{"formula": "Al diffusion along the Σ19 (331)[1-10] symmetric tilt grain boundary in fcc Cu", "xc": "r2SCAN", "remark": "this method missed its lab check", "migration barrier of the Al_Cu–V_Cu complex in the [1-10] direction [eV]": 0.52, "migration barrier of the Al_Cu–V_Cu complex in the [11-6] direction [eV]": 0.57, "migration energy of the Al interstitial or interstitialcy along [1-10] [eV]": 0.56, "migration energy of the Al interstitial or interstitialcy along [11-6] [eV]": 0.71}